First-principles data

Ir5Co [Pm, No. 6] / DFT-PBEsol / total magnetic moment per atom 0.31 Bohr magnetons per atom
Y4AlCl5 [C2/m, No. 12] / hybrid DFT (HSE06) / density of electronic states g(E) within roughly 0.2 eV on either side of the Fermi level 0.191 states/eV per atom
CaGeO3 wollastonite [P-1], Pt substituting for Ge (site 2 of 3), 1 in 6 / DFT (r2SCAN) / calculated maximum gap around the Fermi energy 2.076 eV / calculated E_gap (HOMO-LUMO) 0.660 eV
Sc3As2S(010) slab [Immm, No. 71], 8.0 Å thick / DFT (r2SCAN) / workfunction 3.43 eV
weberite-type La3NbO7 [Pnma, No. 62], Sr incorporated on the La sublattice (6-fold site), 1-in-12 replacement / DFT (r2SCAN) (remark: doubtful) / M_tot per cell 1 Bohr magnetons
LaRh2B2N [I4/mmm, No. 139] / HISS / density of electronic states g(E) within roughly 0.4 eV on either side of the Fermi level 0.103 states/eV per atom
TaS2, sheet / DFT (r2SCAN) / density of electronic states g(E) within roughly 0.4 eV on either side of the Fermi level 0.446 states/eV per atom
TaIr [Pmma, No. 51] / OFR2 / density of electronic states g(E) within roughly 0.4 eV on either side of the Fermi level 0.760 states/eV per atom
Sn5Ge2Si5 [Pm], Pb substituting for Sn (next to 1 Ge and 3 Sn), 1 in 10 / optB88-vdW / density of electronic states g(E) within roughly 0.4 eV on either side of the Fermi level 0.121 states/eV per atom
LiCaBi(100) slab [Pnma, No. 62], 7.7 Å thick / rMS-RPBEl / electron affinity (EA) 2.72 eV
V3Ru [Fm-3m, No. 225], neutral vacant vanadium site (next to 8 V), Ru-rich environment, 32 atoms per supercell / r2SCAN+SOC / defect formation energy 1.98 eV
Sr3PtSn3 [P-1], Na substituting for Sr (15-fold site), 1 in 12 / DFT (r2SCAN) / energy of substitution 1.39 eV
Mg6Bi2N [Fm-3m, No. 225] / DFT-PBEsol / density of electronic states g(E) within roughly 0.2 eV on either side of the Fermi level 0.321 states/eV per atom
BaAg2Al2 [I4/mmm, No. 139] / DFT-PBEsol / wavenumber of the lowest-lying optical phonon at the Brillouin zone centre (negative if imaginary) 74.70 cm^-1
PtCuAl [F-43m, No. 216] / vdW-DF-cx (remark: doubtful: it includes the strain energy of another functional's geometry) / formation enthalpy -0.38 eV/atom
SrInGaS4 [I222] / DFT (r2SCAN) / energy at which optical absorption first reaches 10 per micrometre 3.657 eV / reflectivity R(λ = 589 nm) 17.67 % / optical constant n at 589 nm 2.450 / 589 nm extinction coefficient 0.000 / optical constant n at 193 nm 2.564 / 193 nm extinction coefficient 1.897